Calculated properties

RPBE//r2SCAN+rVV10 run on Si(111), with one OH on each top Si atom, etch step (*Si)3Si(OH) + HCl(g) → (*Si)3SiCl + H2O(g) (HCl replacing OH), 1.15 nm² cell (remark: not checked against measurements) finished: reaction energy (from the separated reactants to the separated products) = -0.13 eV, reaction energy (from the separated reactants to the adsorbed products, before desorption) = 0.21 eV, desorption energy of the gaseous product = -0.34 eV
RPBE//r2SCAN+rVV10 run on fluorine-passivated Si0.5Ge0.5(100)-2×1 surface with a single F bonded to every dimer atom, etch step (*Ge)(*GeF)(*Si)SiF + F2(g) → (*Ge)(*GeF)SiF2 + *SiF (F2 breaking the Si-Si back bond), target Si bound before the step to F at 1.59 Å, another Si at 2.35 Å and two Ge neighbours at 2.39 and 2.47 Å, 2.35 Å bond severed, in-plane cell area 1.22 nm² (remark: not checked against measurements; one random arrangement of the alloy) finished: reaction energy (from the separated reactants to the product) = -6.31 eV
r2SCAN on r2SCAN+rVV10 geometries run on amorphous SiO2 with one OH group to six Si (modelled as Si36O75H6), reaction Si-OH + HF → Si-F + H2O of one molecule with one Si-OH bond, at one 1.61 Å bond picked as typical, with the attacked Si bonded to 4 O, and the leaving O to 1 H and 1 Si at an angle of 124° to the bond (remark: the same calculation in r2SCAN+rVV10 missed its lab check on reaction energies; the glass is a bond-switching model) finished: reaction energy (from the free gas and the empty glass, with the by-product removed to the gas, negative if favourable) = -0.33 eV
optB88-vdW//rev-vdW-DF2 run on cyclo[C(C(C)(CH3))CHCHC(CH2)CHCH]* + O* → cyclo[C(C(C)(CH3))CHCHC(CH)CHCH]* + OH* on Ru(10-11) (remark: not checked against measurements) finished: reaction energy (each species adsorbed separately) = 0.57 eV
rev-vdW-DF2 run on CCHC(CHC)CHC* → CCHCCHC* + CHC* on Ni(111) (remark: not checked against measurements) finished: reaction energy (each species adsorbed separately) = 0.28 eV
rev-vdW-DF2 run on the reaction AlHCl* → AlCl* + H* on Al/Co-terminated CoAl(110) (remark: this method puts whole depositions too far uphill) finished: reaction energy (each species adsorbed separately) = -0.17 eV
r2SCAN+rVV10 run on amorphous SiO2 film surface with an areal OH density of 4.1/nm², reaction [C2H3O2]* + Ru(acac)2(CO)2 → [C2H3O2]Ru(acac)2(CO)* + CO (Ru(acac)2(CO)2 = bis(acetylacetonato)dicarbonylruthenium) at a full inhibitor layer of acetic acid (bound by AcOH + OH* → C2H3O2* + H2O; 3.4 per nm²), supercell area of 1.45 nm² (remark: not checked against measurements; one patch of a glass that a learned potential made; the slab has a lower form) finished: reaction energy (from the separated reactants to the adsorbed products) = 0.51 eV
RPBE//rev-vdW-DF2 run on AlF_ads + H_ads → Al_ads + HF_ads on the (211) surface of rhodium (remark: this method puts whole depositions too far uphill) finished: reaction energy (each species adsorbed separately) = 1.88 eV
rev-vdW-DF2//r2SCAN+rVV10 run on amorphous HfO2 film surface with an areal OH density of 6.7/nm², reaction [C6H13S]* + HfCp(NMe2)3 → NMe2* + [C6H13S]Hf(C5H5)(NMe2)2 (HfCp(NMe2)3 = (cyclopentadienyl)tris(dimethylamido)hafnium) at a full inhibitor layer of hexanethiol (bound by HexSH + OH* → C6H13S* + H2O; 4.2 per nm²), supercell area of 1.19 nm² (remark: not checked against measurements; one patch of a glass that a learned potential made; other bonds change too; the separated products may be too high) finished: reaction energy (from the separated reactants to the separated products) = 1.07 eV
RPBE//rev-vdW-DF2 run on the reaction Co(CH2CHCH2)(CO)2* → Co(CO)2* + CH2CHCH2* on Co/Si-terminated CoSi(100) (remark: this method puts whole depositions too far uphill) finished: reaction energy (each species adsorbed separately) = -0.54 eV
rev-vdW-DF2//r2SCAN+rVV10 run on Nb(110) with a terrace F density of 7.3 per nm², etch step *NbF2 + *F → NbF3(g) (the Nb is an adatom, and takes F from the terrace), cell area 1.23 nm² (remark: not checked against measurements; a structure isn't fully relaxed) finished: reaction energy (to the adsorbed product in its lowest form found) = 0.38 eV
RPBE//rev-vdW-DF2 run on the reaction SiCl2N(CH3)2* → N(CH3)2* + SiCl2* on Si-terminated ZrSi2(021) (axes c < a < b) (remark: not checked against measurements) finished: reaction energy (each species adsorbed separately) = -0.44 eV
rev-vdW-DF2//r2SCAN+rVV10 run on amorphous TiO2 film surface with an areal OH density of 4.1/nm², reaction O-H* + Mo(MeCp)(CO)2(NO) → O-Mo(CO)2(NO)* + MeCpH (Mo(MeCp)(CO)2(NO) = dicarbonyl(methylcyclopentadienyl)(nitrosyl)molybdenum), supercell area of 1.46 nm² (remark: not checked against measurements; one patch of a glass that a learned potential made) finished: reaction energy (from the separated reactants to the adsorbed products) = -0.39 eV, reaction energy (from the separated reactants to the separated products) = 0.65 eV, desorption energy of the gaseous product = 1.04 eV
r2SCAN+rVV10//rev-vdW-DF2 run on SiClI2* → SiI2* + Cl* on Si-terminated TiSi(210) (b < c < a) (remark: not checked against measurements; a bond is so stretched that an adsorbate may be little more than its pieces) finished: reaction energy (each species adsorbed separately) = -0.17 eV
r2SCAN+rVV10 run on non-crystalline MgSiO3, reaction Si-O + HF → Si-F + H-O of one molecule with one Si-O bond, at one 1.64 Å bond between the attacked Si (bonded to 4 O) and the leaving O (bonded to 1 Si and 2 Mg, at 125° and 141° to the bond), selected for its low transition state (remark: this method missed its lab check on reaction energies; a learned potential made the glass; other bonds change too; the search is unsure in glasses with a metal; the molecule splits at another bond first) finished: reaction energy (from the free gas and the empty glass, negative if favourable) = -1.09 eV
RPBE//rev-vdW-DF2 run on dissociation of adsorbed SiBr3I into SiBr2I* and Br* on Si-terminated TaSi2(10-12) (remark: not checked against measurements) finished: reaction energy (each species adsorbed separately) = -1.04 eV